Computed values

* 21R-SiC (R3m): RS-DDH calculated widest DOS gap near the Fermi level EF 2.855 eV, calculated ε(lowest unoccupied) − ε(highest occupied) 2.855 eV; vs experiment: band gap 2.86 eV (21R, exciton energy gap, at 4.2 or 6 K)
* PbZnTe2 (P3m1), sheet, 1 layer: G0W0+BSE electron–hole binding energy of the lowest direct excitonic state 0.416 eV, energy of the first bright exciton 2.335 eV
* CsHg₂GaTe₄ (001) (I222), slab thickness = 4.7 Å: rMS-RPBEl (remark: doubtful: it includes the strain energy of another functional's geometry) surface formation energy 0.0 J/m2
* Y2NiZn (Fm-3m), Co substituting for Ni, 1 in 8: r2SCAN density of states within about 0.4 eV of the Fermi energy 0.646 states/eV per atom
* Sn2PtS6 (C2/m), sheet, 2 layers: HSE06+D3 electron affinity χ 4.5 eV
* NaLiZnO₂ (C2/m), substitutional magnesium on the lithium site, 1 in every 6 substituted: vdW-DF3-opt2 calculated widest DOS gap near the Fermi level EF 1.443 eV, calculated ε(lowest unoccupied) − ε(highest occupied) 0.000 eV
* YSc₂InN₄ (Cmmm), neutral oxygen at an interstitial site, 32-atom supercell, referenced to the pure elements: LDA (remark: doubtful: it includes the strain energy of another functional's geometry) E_form -1.0 eV
* kesterite Cu₂ZnGeTe₄, substitutional chromium on the copper site (site 2 of 2), 1 in every 8 substituted: PBEsol+DMFT largest lasting magnetic moment of any d shell in the paramagnetic regime 4.669 μ_B, largest equal-time local magnetic moment of any d shell 4.706 μ_B
* Pd₂AgZn (Fm3̄m), neutral silver on the palladium site, 32-atom supercell: vdW-DF2 density of states within about 0.4 eV of the Fermi energy 0.303 states/eV per atom
* Au3CuIn (P21/c), (001) surface, 16.6 Å film: PBEsol surface formation energy 1.1 J/m2
* CaMgSc₄O₈ (R3m), substitutional silver on the calcium site, 1 in every 4 substituted: PBEsol net magnetic moment of the simulation cell (spin only) 1 μ_B, largest single-site spin moment (m_max) 0.419 μ_B
* BaNbNiAs₂ (I4̄m2), substitutional phosphorus on the arsenic site, 1 in every 10 substituted: optPBE-vdW (remark: doubtful: it includes the strain energy of another functional's geometry) substitution energy -0.4 eV
* SrAg₂GaS₄ (100) (I4̄2m), slab thickness = 10.1 Å: HISS (remark: doubtful: it includes the strain energy of another functional's geometry) surface formation energy 0.4 J/m2
* K₂CuVSe₄ (100) (Fddd), slab thickness = 4.2 Å: HISS largest single-site spin moment (m_max) 2.532 μ_B
* CuSO4 (P21/m), sheet, 3 layers: rVV10 (remark: not the ground state) valence band maximum below the vacuum level 7.4 eV
* SrPtGa3 (C2/c), Li substituting for Ga (5-fold site), 1 in 18: PBEsol density of states within about 0.4 eV of the Fermi energy 0.366 states/eV per atom
* La₄YSe₅ (I4/mmm), substitutional phosphorus on the selenium site (next to 6 La), 1 in every 25 substituted: mBEEF density of states within about 0.4 eV of the Fermi energy 0.598 states/eV per atom
* Tc₂P₃ (100) (C2/m), slab thickness = 20.4 Å: HSE06 electron work function 5.3 eV
* MgNbCo₂, (110) slab, about 11 Å thick, with silver in place of the outermost magnesium: r2SCAN electron work function 4.6 eV
* CaAl4O7 (C2/c), Ni substituting for Al (site 2 of 2), 1 in 16: HSE06 lattice parameter a 12.89 Å, unit-cell parameter b 8.893 Å, c-axis lattice parameter 5.457 Å, mean dopant-site bond length (CN = 4) 1.835 Å, change in cell volume per atom 0.464 %
* ordered Cd₀.₅Zn₀.₅S₀.₈Se₀.₂ (Cm), neutral zinc-site vacancy (site 2 of 5), 40-atom supercell: r2SCAN (remark: doubtful: the moment doesn't fit the electron count, so bands are partly filled on this k-mesh) net magnetic moment of the simulation cell (spin only) 0.988 μ_B, largest single-site spin moment (m_max) 0.269 μ_B
* ZrCu₂Sn (P6₃/mmc), neutral tin-site vacancy, 32-atom supercell, referenced to the pure elements: HSE06 (remark: doubtful: it includes the strain energy of another functional's geometry) E_form 2.5 eV
* In4Ga3AlAs8 (Pm), neutral In-on-Ga antisite (site 1 of 3), 32-atom cell: r2SCAN average outward displacement of the defect's nearest neighbors 0.140 Å, displacement d_max of the most displaced host atom 0.156 Å
* murdochite-type Mg₆MnO₈, neutral oxygen-site vacancy (6-fold site), 30-atom supercell: TASK net magnetic moment of the simulation cell (spin only) 5.998 μ_B, largest single-site spin moment (m_max) 3.055 μ_B
* perovskite SmVO₃: r2SCAN density of states within about 0.4 eV of the Fermi energy 0.720 states/eV per atom, spin polarization ratio near the Fermi energy 99.47 %, largest single-site spin moment (m_max) 5.195 μ_B
* ordered Mg₀.₃₇₅Cd₀.₂₅Zn₀.₃₇₅S (Pm), substitutional indium on the magnesium site (site 3 of 3), 1 in every 6 substituted: PBEsol (remark: doubtful: the moment doesn't fit the electron count, so bands are partly filled on this k-mesh) net magnetic moment of the simulation cell (spin only) 0.556 μ_B, largest single-site spin moment (m_max) 0.115 μ_B
* Sc₅Ag₄In (P4/mmm): LDA density of states within about 0.2 eV of the Fermi energy 0.889 states/eV per atom
* In₄Ga₂PAs₅ (Pmm2), neutral arsenic-site vacancy (site 5 of 5), 24-atom supercell: PBE0 (remark: doubtful) net magnetic moment of the simulation cell (spin only) 0.002 μ_B, largest single-site spin moment (m_max) 0.001 μ_B
* GdPt₂Si₂ (100) (P4/nmm), slab thickness = 6.3 Å: r2SCAN density of states within about 0.2 eV of the Fermi energy 0.603 states/eV per atom, spin polarization ratio near the Fermi energy -1.82 %, largest single-site spin moment (m_max) 6.869 μ_B
* HP3-SiS₂: r2SCAN GH 22.09 GPa, Hill Young's modulus EH 53.32 GPa, second-order elastic constant C11 59.63 GPa, second-order elastic constant C12 -2.38 GPa, second-order elastic constant C13 29.51 GPa, second-order elastic constant C33 55.68 GPa
* Mg₄Pt₅Al (P4/mmm), substitutional indium on the aluminum site, 1 in every 4 substituted: HSE06 substitution energy 1.8 eV
* ScRu₂Ge₂ (I4/mmm), substitutional gallium on the germanium site, 10% Ga doping: r2SCAN density of states within about 0.4 eV of the Fermi energy 0.534 states/eV per atom